Calculated properties

Compound & Case & Functional & Remark & Lowest segregation energy E_seg,min with respect to the most stable solute site in bulk Ir (negative if bound) [eV] \\
\hline
Mo at the Σ3 (112)[1-10] symmetric tilt grain boundary in fcc Ir & 1.38 solute atoms per nm² & DFT-PBEsol & the same calculation in r2SCAN missed its lab check; the solute's site lies off the boundary plane & 0.08 \\